| Compound | Space group | Functional | Formation energy [eV per atom] |
|---|---|---|---|
| CoNi2Zn2P2S2 | R3m | r2SCAN+rVV10 | -0.57 |
| Co₄Ni₅ | I4/mmm, #139 | r2SCAN meta-GGA | 0.00 |
| K₂Mg₃Pb₂ | Ibam, #72 | r2SCANh | -0.20 |
| Ba₂GeP₄Si | P4₂/nnm, #134 | r2SCAN meta-GGA | -0.55 |